{"formula": "K2PaSbO6", "sg": "P4/mmm", "xc": "DFT (r2SCAN)", "Sb 5s electron count per atom (filled states)": 0.8, "normalized first moment of the occupied Sb 5s projected density of states about the VBM [eV]": -7.81, "Sb 5p electron count per atom (filled states)": 1.1, "normalized first moment of the occupied Sb 5p projected density of states about the VBM [eV]": -4.33, "O 2p electron count per atom (filled states)": 4.9, "normalized first moment of the occupied O 2p projected density of states about the VBM [eV]": -2.12}
{"formula": "Na2InSbSe4", "sg": "P2/m", "xc": "r2SCAN+rVV10", "Se 4p electron count per atom (filled states)": 4.8, "normalized first moment of the occupied Se 4p projected density of states about the VBM [eV]": -2.52}
{"formula": "InTaSe2", "sg": "P-6m2", "xc": "DFT (r2SCAN)", "In 5s electron count per atom (filled states)": 1.4, "indium 5s band centre (filled states only, Fermi level at zero) [eV]": -4.46, "In 5p electron count per atom (filled states)": 1.5, "Ta 5d electron count per atom (filled states)": 4.0, "tantalum 5d band centre (filled states only, Fermi level at zero) [eV]": -2.81, "Se 4p electron count per atom (filled states)": 4.4}
{"formula": "K4U3ZrS8", "sg": "R-3m", "xc": "r2SCAN+rVV10", "S 3p electron count per atom (filled states)": 4.7, "sulfur 3p band centre (filled states only, Fermi level at zero) [eV]": -4.22}
{"formula": "ScRuGa intermetallic", "sg": "P-62m", "xc": "DFT (r2SCAN)", "Ga 4p electron count per atom (filled states)": 2.3, "gallium 4p band centre (filled states only, Fermi level at zero) [eV]": -2.58}
{"formula": "lanthanum chromium platinum arsenide (La2CrPt3As4)", "sg": "P-4m2", "xc": "DFT (r2SCAN)", "La 5d electron count per atom (filled states)": 2.1, "lanthanum 5d band centre (filled states only, Fermi level at zero) [eV]": -3.20, "La 4f electron count per atom (filled states)": 0.2, "lanthanum 4f band centre (filled states only, Fermi level at zero) [eV]": -2.02, "Cr 3d electron count per atom (filled states)": 5.0, "chromium 3d band centre (filled states only, Fermi level at zero) [eV]": -1.97}
{"formula": "Fe6NiRh5 intermetallic", "sg": "Immm", "xc": "DFT (r2SCAN)", "Fe 3d electron count per atom (filled states)": 6.4, "iron 3d band centre (filled states only, Fermi level at zero) [eV]": -3.91, "Ni 3d electron count per atom (filled states)": 8.9, "nickel 3d band centre (filled states only, Fermi level at zero) [eV]": -2.18, "Rh 4d electron count per atom (filled states)": 8.4, "rhodium 4d band centre (filled states only, Fermi level at zero) [eV]": -3.36}
{"formula": "CdSiN2", "sg": "I-42d", "xc": "DFT (r2SCAN)", "Cd 4d electron count per atom (filled states)": 10, "normalized first moment of the occupied Cd 4d projected density of states about the VBM [eV]": -7.39, "Si 3p electron count per atom (filled states)": 1.2, "normalized first moment of the occupied Si 3p projected density of states about the VBM [eV]": -4.76, "N 2p electron count per atom (filled states)": 4.6, "normalized first moment of the occupied N 2p projected density of states about the VBM [eV]": -2.89}
{"formula": "BaPdPtSn2 intermetallic", "sg": "I-4m2", "xc": "DFT (r2SCAN)", "Sn 5s electron count per atom (filled states)": 1.5, "tin 5s band centre (filled states only, Fermi level at zero) [eV]": -7.53, "Sn 5p electron count per atom (filled states)": 2.9, "tin 5p band centre (filled states only, Fermi level at zero) [eV]": -2.87}
{"formula": "La4In2C", "sg": "I41/amd", "xc": "DFT (r2SCAN)", "La 5d electron count per atom (filled states)": 2.1, "La 4f electron count per atom (filled states)": 0.2, "lanthanum 4f band centre (filled states only, Fermi level at zero) [eV]": -1.37, "In 5s electron count per atom (filled states)": 1.2, "indium 5s band centre (filled states only, Fermi level at zero) [eV]": -5.31, "In 5p electron count per atom (filled states)": 2.1}
{"formula": "strontium indium iodide (SrIn2I8)", "sg": "C2/m", "xc": "r2SCAN+rVV10", "In 5s electron count per atom (filled states)": 1.0, "normalized first moment of the occupied In 5s projected density of states about the VBM [eV]": -5.74, "In 5p electron count per atom (filled states)": 1.6, "I 5p electron count per atom (filled states)": 5.3, "normalized first moment of the occupied I 5p projected density of states about the VBM [eV]": -1.32}
{"formula": "Ba2Pd3AuSn4 intermetallic", "sg": "P-4m2", "xc": "DFT (r2SCAN)", "Sn 5s electron count per atom (filled states)": 1.6, "tin 5s band centre (filled states only, Fermi level at zero) [eV]": -7.30, "Sn 5p electron count per atom (filled states)": 3.0, "tin 5p band centre (filled states only, Fermi level at zero) [eV]": -2.57}
{"formula": "YNi3ZnAl", "sg": "P2/m", "xc": "DFT (r2SCAN)", "Y 4d electron count per atom (filled states)": 2.3, "yttrium 4d band centre (filled states only, Fermi level at zero) [eV]": -2.58, "Ni 3d electron count per atom (filled states)": 8.9, "nickel 3d band centre (filled states only, Fermi level at zero) [eV]": -1.89, "Zn 3d electron count per atom (filled states)": 9.9, "zinc 3d band centre (filled states only, Fermi level at zero) [eV]": -7.53}
{"formula": "calcium manganese copper germanide (Ca2Mn3CuGe4)", "sg": "P-4m2", "xc": "DFT (r2SCAN)", "Ge 4p electron count per atom (filled states)": 3.6, "germanium 4p band centre (filled states only, Fermi level at zero) [eV]": -3.00}
{"formula": "Y2CoPtAl4 intermetallic", "sg": "Amm2", "xc": "DFT (r2SCAN)", "Al 3p electron count per atom (filled states)": 2.3, "aluminum 3p band centre (filled states only, Fermi level at zero) [eV]": -2.89}
{"formula": "Tl2Fe(CO3)2", "sg": "C2/m", "xc": "r2SCAN+U+rVV10", "C 2p electron count per atom (filled states)": 1.4, "normalized first moment of the occupied C 2p projected density of states about the VBM [eV]": -7.69, "O 2p electron count per atom (filled states)": 4.8, "normalized first moment of the occupied O 2p projected density of states about the VBM [eV]": -4.77}
{"formula": "La2Ru3Ge5", "sg": "Ibam", "xc": "DFT (r2SCAN)", "La 5d electron count per atom (filled states)": 2.2, "lanthanum 5d band centre (filled states only, Fermi level at zero) [eV]": -2.79, "La 4f electron count per atom (filled states)": 0.2, "lanthanum 4f band centre (filled states only, Fermi level at zero) [eV]": -1.83, "Ru 4d electron count per atom (filled states)": 7.4, "ruthenium 4d band centre (filled states only, Fermi level at zero) [eV]": -2.26}
{"formula": "YScPd4Sn2 intermetallic", "sg": "R-3m", "xc": "DFT (r2SCAN)", "Sn 5s electron count per atom (filled states)": 1.3, "tin 5s band centre (filled states only, Fermi level at zero) [eV]": -8.05, "Sn 5p electron count per atom (filled states)": 3.0, "tin 5p band centre (filled states only, Fermi level at zero) [eV]": -3.22}
{"formula": "Na2ErWO4(PO4)", "sg": "Ibca", "xc": "DFT (r2SCAN)", "Er 5d electron count per atom (filled states)": 1.2, "normalized first moment of the occupied Er 5d projected density of states about the VBM [eV]": -2.97, "W 5d electron count per atom (filled states)": 3.2, "normalized first moment of the occupied W 5d projected density of states about the VBM [eV]": -3.18, "P 3p electron count per atom (filled states)": 1.0, "normalized first moment of the occupied P 3p projected density of states about the VBM [eV]": -4.65}
{"formula": "Sr2AgAu4Ga3 intermetallic", "sg": "P-4m2", "xc": "DFT (r2SCAN)", "Ag 4d electron count per atom (filled states)": 9.9, "silver 4d band centre (filled states only, Fermi level at zero) [eV]": -4.80, "Au 5d electron count per atom (filled states)": 9.7, "gold 5d band centre (filled states only, Fermi level at zero) [eV]": -4.96, "Ga 4s electron count per atom (filled states)": 1.5, "gallium 4s band centre (filled states only, Fermi level at zero) [eV]": -6.33}
{"formula": "thallium zirconium tungsten oxide (Tl2ZrW3O12)", "sg": "R-3m", "xc": "DFT (r2SCAN)", "Tl 6s electron count per atom (filled states)": 1.9, "normalized first moment of the occupied Tl 6s projected density of states about the VBM [eV]": -2.68, "Tl 6p electron count per atom (filled states)": 0.4, "normalized first moment of the occupied Tl 6p projected density of states about the VBM [eV]": -2.26, "Zr 4d electron count per atom (filled states)": 1.7, "normalized first moment of the occupied Zr 4d projected density of states about the VBM [eV]": -2.78}
{"formula": "SrHfSi2O7", "sg": "C2", "xc": "DFT (r2SCAN)", "Hf 5d electron count per atom (filled states)": 1.7, "normalized first moment of the occupied Hf 5d projected density of states about the VBM [eV]": -3.23, "Si 3p electron count per atom (filled states)": 0.9, "normalized first moment of the occupied Si 3p projected density of states about the VBM [eV]": -4.00, "O 2p electron count per atom (filled states)": 5.1, "normalized first moment of the occupied O 2p projected density of states about the VBM [eV]": -2.32}
{"formula": "ordered MoTe0.5S1.5", "sg": "P3m1", "xc": "r2SCAN+rVV10", "S 3p electron count per atom (filled states)": 4.3, "normalized first moment of the occupied S 3p projected density of states about the VBM [eV]": -4.13}
{"formula": "La2Co2In intermetallic", "sg": "Immm", "xc": "DFT (r2SCAN)", "La 5d electron count per atom (filled states)": 2.3, "lanthanum 5d band centre (filled states only, Fermi level at zero) [eV]": -1.82, "La 4f electron count per atom (filled states)": 0.2, "lanthanum 4f band centre (filled states only, Fermi level at zero) [eV]": -1.26, "Co 3d electron count per atom (filled states)": 7.8, "cobalt 3d band centre (filled states only, Fermi level at zero) [eV]": -1.97}
{"formula": "Au12In3Sn intermetallic", "sg": "Pmm2", "xc": "DFT (r2SCAN)", "Au 5d electron count per atom (filled states)": 9.7, "gold 5d band centre (filled states only, Fermi level at zero) [eV]": -4.63, "In 5s electron count per atom (filled states)": 1.3, "indium 5s band centre (filled states only, Fermi level at zero) [eV]": -6.24, "In 5p electron count per atom (filled states)": 2.4, "indium 5p band centre (filled states only, Fermi level at zero) [eV]": -4.16}
{"formula": "Ti3Ni3Pd", "sg": "P63/m", "xc": "DFT (r2SCAN)", "Ti 3d electron count per atom (filled states)": 2.9, "titanium 3d band centre (filled states only, Fermi level at zero) [eV]": -2.24, "Ni 3d electron count per atom (filled states)": 8.8, "nickel 3d band centre (filled states only, Fermi level at zero) [eV]": -2.50, "Pd 4d electron count per atom (filled states)": 9.2, "palladium 4d band centre (filled states only, Fermi level at zero) [eV]": -4.17}
{"formula": "K3FeAs2O6", "sg": "P-3m1", "xc": "r2SCAN+U", "As 4p electron count per atom (filled states)": 1.8, "normalized first moment of the occupied As 4p projected density of states about the VBM [eV]": -4.01, "O 2p electron count per atom (filled states)": 5.1, "normalized first moment of the occupied O 2p projected density of states about the VBM [eV]": -2.86}
{"formula": "Zr2Pd2Sn intermetallic", "sg": "P4/mbm", "xc": "DFT (r2SCAN)", "Sn 5p electron count per atom (filled states)": 3.0, "tin 5p band centre (filled states only, Fermi level at zero) [eV]": -3.25}
{"formula": "K3GdSi2O7", "sg": "P63/mcm", "xc": "DFT (r2SCAN)", "Si 3p electron count per atom (filled states)": 0.9, "normalized first moment of the occupied Si 3p projected density of states about the VBM [eV]": -3.66, "O 2p electron count per atom (filled states)": 5.1, "normalized first moment of the occupied O 2p projected density of states about the VBM [eV]": -2.10}
{"formula": "zinc scandium sulfide (ZnSc5S8)", "sg": "F-43m", "xc": "DFT (r2SCAN)", "Zn 3d electron count per atom (filled states)": 10, "zinc 3d band centre (filled states only, Fermi level at zero) [eV]": -8.26, "Sc 3d electron count per atom (filled states)": 1.6, "S 3p electron count per atom (filled states)": 4.9, "sulfur 3p band centre (filled states only, Fermi level at zero) [eV]": -4.38}
{"formula": "SrCuBiAs", "sg": "P4/nmm", "xc": "r2SCAN+rVV10", "As 4s electron count per atom (filled states)": 1.8, "arsenic 4s band centre (filled states only, Fermi level at zero) [eV]": -10.92, "As 4p electron count per atom (filled states)": 4.4, "arsenic 4p band centre (filled states only, Fermi level at zero) [eV]": -2.77}
{"formula": "Sr3Mn2O6", "sg": "I4/mmm", "xc": "r2SCAN+U", "Mn 3d electron count per atom (filled states)": 5.0, "normalized first moment of the occupied Mn 3d projected density of states about the VBM [eV]": -3.85, "O 2p electron count per atom (filled states)": 5.2, "normalized first moment of the occupied O 2p projected density of states about the VBM [eV]": -2.73}